First-principles data

SevenNet-0 (machine-learned potential) predicts that BaAlGaO4 (space group P1, No. 1) (remark: doubtful: the cell and its end members may not have kept one structure) has a mixing energy relative to BaAl2O4 and BaGa2O4 in the C2 structure of 5.846 meV per atom.